Calculated properties

* Ir [Fm-3m], (111) cleavage with Fe replacing Ir atoms at the fracture plane, 3.91 Fe per nm² or 1 per 4 primitive cells of the plane, neutral cell, cut between atomic planes 2.22 Å apart: RPBE on rescaled r2SCAN geometries (remark: not checked against measurements) change in rigid work of separation per Fe atom relative to the pure crystal 0.13 eV, peak cohesive stress in unrelaxed cleavage, approximated by the stress at r2SCAN's peak-stress opening 36.5 GPa, relative change in maximum cleavage stress with respect to the pristine crystal, estimated at the separation where the r²SCAN traction peaks -2.3 %